r2SCAN meta-GGA gives TaNbCo₂Sn₂ in #6 an effective electron mass in the a direction of 1.4 m₀, an electron effective mass along the b axis of 1.4 m₀ and an effective electron mass along c* of 1.4 m₀.

r2SCAN meta-GGA gives Rb3CdPu2O9 in Cm an electron effective mass along the b axis of 4.7 m₀ and an electron eff. mass (5° off the (100) normal) of 18 m₀.

r2SCAN+rVV10 gives Tl₂TiCl₅F in #107 an electron effective mass in the ab plane of 1.7 m₀ and an electron effective mass along c of 5.2 m₀.

r2SCAN meta-GGA predicts that NaCuRe₂O₈ in #12 has an electron effective mass along the b axis of 2.9 m₀, an effective electron mass at 7° to the a direction of 4.3 m₀ and an electron effective mass at 7° from the normal to the ab plane of 8.2 m₀.

r2SCAN meta-GGA predicts that Ag2HgSiSe2S2 in C2 has an electron effective mass along the b axis of 0.16 m₀, an electron effective mass at 11° from the normal to the ab plane of 0.16 m₀ and an effective electron mass at 11° to the a direction of 0.24 m₀.

r2SCAN meta-GGA predicts that NaLuMo₂O₈ in #82 has an electron effective mass in the ab plane of 1.6 m₀ and an electron effective mass along c of 17 m₀.

r2SCAN+rVV10 gives BaCu₂Te₂Se₆ in #2 an electron effective mass along a direction 19° from [111̄] of 0.23 m₀, an electron effective mass along a direction 2° from [011] of 0.65 m₀ and an electron effective mass along a direction 22° from [11̄1] of 3.9 m₀.

r2SCAN+rVV10 gives C₁₂H₁₄AgF₆N₆P in #15 an electron effective mass along the b axis of 1.8 m₀.

r2SCAN+rVV10 gives Rb₂SeI₂Br₄ in #87 an electron effective mass in the ab plane of 0.44 m₀ and an electron effective mass along c of 0.25 m₀.

r2SCAN meta-GGA gives NaCuUS3 in Cmcm an electron effective mass along c of 1.2 m₀, an effective electron mass in the a direction of 4.1 m₀ and an electron effective mass along the b axis of 17 m₀.

r2SCAN+rVV10 gives K2TbDySe4 in P2/m an electron effective mass along the b axis of 0.46 m₀, an effective electron mass at 2° to the a direction of 0.47 m₀ and an electron effective mass at 2° from the normal to the ab plane of 0.72 m₀.

r2SCAN meta-GGA predicts that BaGaB₄O₈(OH)·H₂O in #2 has an electron effective mass at 20° from the normal to the ab plane of 0.52 m₀, an electron eff. mass (21° off the (100) normal) of 0.56 m₀ and an electron effective mass m_e* (20° off the b-axis) of 0.62 m₀.

r2SCAN meta-GGA gives CsCuCdF₆ in #74 an effective electron mass in the a direction of 0.98 m₀, an electron effective mass along c of 41 m₀ and an electron effective mass along the b axis of 42 m₀.

r2SCAN meta-GGA gives Li₂AlO(BO₃) in #14 an electron effective mass along a direction 10° from [101̄] of 0.51 m₀, an electron effective mass along the b axis of 0.60 m₀ and an electron effective mass along a direction 17° from [101] of 0.65 m₀.

r2SCAN+rVV10 predicts that SrYAgBr6 in P-31c has an electron effective mass in the ab plane of 2.3 m₀ and an electron effective mass along c of 7.0 m₀.

r2SCAN+rVV10 gives C3H7CdNO6 in Pna21 an electron effective mass along the b axis of 14 m₀, an electron effective mass along c of 14 m₀ and an effective electron mass in the a direction of 25 m₀.

r2SCAN+rVV10 predicts that C₁₁H₉BrN₄S in #7 has an electron effective mass along a direction 28° from [101] of 4.2 m₀, an electron effective mass along a direction 22° from [101̄] of 9.7 m₀ and an electron effective mass along the b axis of 25 m₀.

r2SCAN meta-GGA predicts that Ag₅(PO₄)Se in #129 has an electron effective mass in the ab plane of 0.29 m₀ and an electron effective mass along c of 0.34 m₀.

r2SCAN+rVV10 predicts that NdUBr₆ in #38 has an electron effective mass along the b axis of 0.45 m₀, an electron effective mass along c of 1.1 m₀ and an effective electron mass in the a direction of 1.4 m₀.

r2SCAN+rVV10 predicts that Na3Np2PuSe6 in C2/m has an electron effective mass along the b axis of 2.4 m₀, an effective electron mass at 7° to the a direction of 4.7 m₀ and an electron effective mass at 7° from the normal to the ab plane of 25 m₀.

r2SCAN+rVV10 predicts that C₁₂H₁₂N₄O₄Zn in #2 has a m_e* at 20° from the (010) plane normal of 3.2 m₀, an effective electron mass at 19° to the a direction of 5.5 m₀ and an electron effective mass at 8° from the normal to the ab plane of 42 m₀.

r2SCAN+rVV10 gives Rb3AgMg2Cl8 in P-3m1 an electron effective mass in the ab plane of 0.45 m₀ and an electron effective mass along c of 0.49 m₀.

r2SCAN meta-GGA predicts that green phase BaHo₂CuO₅ has an electron effective mass along the b axis of 7.0 m₀ and an effective electron mass in the a direction of 14 m₀.

r2SCAN meta-GGA predicts that Cs₂PbF₆ in #164 has an electron effective mass in the ab plane of 1.1 m₀ and an electron effective mass along c of 1.3 m₀.

r2SCAN+rVV10 gives Na₂RaP₂ in #139 an electron effective mass in the ab plane of 0.51 m₀ and an electron effective mass along c of 0.49 m₀.

r2SCAN meta-GGA gives PaPuVO₆ in #163 an electron effective mass in the ab plane of 3.9 m₀ and an electron effective mass along c of 5.4 m₀.

r2SCAN meta-GGA predicts that RbH2PO2 in Pnma has an effective electron mass in the a direction of 0.60 m₀, an electron effective mass along the b axis of 1.8 m₀ and an electron effective mass along c of 3.0 m₀.

r2SCAN+rVV10 predicts that C₁₅H₁₄O₂ in #2 has an effective electron mass at 4° to the a direction of 2.2 m₀ and a m_e* at 5° from the (010) plane normal of 4.4 m₀.

r2SCAN meta-GGA predicts that MgBeS2 in P-4m2 has an electron effective mass in the ab plane of 0.40 m₀ and an electron effective mass along c of 0.77 m₀.

r2SCAN meta-GGA predicts that Na₂TaNbN₄ in #10 has an electron effective mass along the b axis of 0.47 m₀, an electron eff. mass (3° off the (100) normal) of 0.71 m₀ and an effective mass of electrons at an angle of 3° to the crystallographic c axis of 1.4 m₀.

r2SCAN+U gives Ba₂FeScO₅ in #36 an electron effective mass along c of 15 m₀ and an effective electron mass in the a direction of 24 m₀.

r2SCAN+rVV10 gives CsBiCdBr₆ in #149 an electron effective mass in the ab plane of 1.3 m₀ and an electron effective mass along c of 1.6 m₀.